Computed values

r²SCAN run on C2Sc3 (P3m1, trigonal) finished: enthalpy of formation = -0.6 eV atom⁻¹
r²SCAN run on Bi4AuMo2ReO16 (P1) finished: enthalpy of formation = -1.6 eV atom⁻¹
r²SCAN run on Li2GeO3 (C2/c) finished: enthalpy of formation = -2.1 eV atom⁻¹
r²SCAN run on Ac2AuRb3S4 (P21/c, monoclinic) finished: enthalpy of formation = -1.8 eV atom⁻¹
r²SCAN run on AsCsSiTe (P-43m, cubic) finished: enthalpy of formation = -0.5 eV atom⁻¹
r²SCAN run on CuHf3InPd2Sn2 (P3m1, trigonal) finished: enthalpy of formation = -0.6 eV atom⁻¹
r²SCAN run on Al2Ru (P6222, hexagonal) finished: enthalpy of formation = -0.8 eV atom⁻¹
r2SCAN+U+rVV10 run on CuNa2O8S2 (P-1, triclinic) finished: enthalpy of formation = -1.7 eV atom⁻¹
r2SCAN+rVV10 run on LiN2O2PRa2 (Cmc21, orthorhombic) finished: enthalpy of formation = -1.9 eV atom⁻¹
r2SCAN+rVV10 run on Cs2Cu3InTe4 (Ibam) finished: enthalpy of formation = -0.6 eV atom⁻¹
r²SCAN run on Rb4S7Sc14Se14 (C2/m, monoclinic) finished: enthalpy of formation = -2.0 eV atom⁻¹
r2SCAN+rVV10 run on ClLiMoTe2 (R3m, rhombohedral) finished: enthalpy of formation = -1.0 eV atom⁻¹
r2SCAN+rVV10 run on I3RbSc (P63/mmc, hexagonal) finished: enthalpy of formation = -1.5 eV atom⁻¹
r2SCANh run on Bi12In19IrO48 (R-3, rhombohedral) finished: enthalpy of formation = -1.5 eV atom⁻¹
r²SCAN run on As24Ga22ZnZr (P1, triclinic) finished: enthalpy of formation = -0.4 eV atom⁻¹
r2SCAN+U run on CaFeO6Te (P312, trigonal) finished: enthalpy of formation = -1.8 eV atom⁻¹
r2SCAN+rVV10 run on GeLi3S (R-3m, rhombohedral) finished: enthalpy of formation = -1.0 eV atom⁻¹
r²SCAN run on CuRu (R-3m, rhombohedral) finished: enthalpy of formation = 0.1 eV atom⁻¹
r²SCAN run on O17V2W4 (C2/m, monoclinic) finished: enthalpy of formation = -2.3 eV atom⁻¹
r²SCAN run on Rh4Al3Sn2 (I4/mmm) finished: enthalpy of formation = -0.8 eV atom⁻¹
r2SCAN+rVV10 run on O2Sn (P21/c, monoclinic) finished: enthalpy of formation = -1.9 eV atom⁻¹; vs expt.: O2Sn (rutile, P42/mnm): formation enthalpy = -138.8 kcal/mol
r2SCAN+rVV10 run on Ca3CdO4 (I4/mmm, tetragonal) finished: enthalpy of formation = -2.8 eV atom⁻¹
HSE run on LuO4Pa (P42/mmc, tetragonal) finished: enthalpy of formation = -3.8 eV atom⁻¹
r²SCAN run on stannite BeCu2S4Sn finished: enthalpy of formation = -0.6 eV atom⁻¹